Simulation summary

## S₅Th₂ (Pbcn), vacancy on the S sublattice, 8d site (0.1, 0.4, 0.15), growth conditions most favorable to the defect
r2SCAN with HSE06 band edges results
remark: further charges may be stable
energy of defect formation with the Fermi level at the gap centre: 0.60 eV